PaTa2B3O12 (space group C2/c), (310) surface | r2SCAN | surface energy 0.70 J m-2
Tl2Ca2O5 (space group Cmc21), (131) surface | r2SCAN | surface energy 0.77 J m-2
KSr₂V₄Si₂N₁₁ (space group #100), (001) facet | r2SCAN (remark: may be polar) | surface energy 1.77 J m-2
CuHgZnAlS4 (space group I-4), (102) surface | r2SCAN+rVV10 | surface energy 0.67 J m-2
Cu₂Nb₄O₁₁ (copper niobium oxide) (space group #9), (201̄) facet | r2SCAN+U (remark: may be polar) | surface energy 1.00 J m-2
NiGe(BO₃)₂ (space group #148), (011̄2) facet | r2SCAN+U | surface energy 1.17 J m-2
Ag₂SiAs₂ (space group #122), (321) facet | r2SCAN | surface energy 0.66 J m-2
WOF₆ (space group #8), (310) facet | r2SCAN+U+rVV10 | surface energy 0.11 J m-2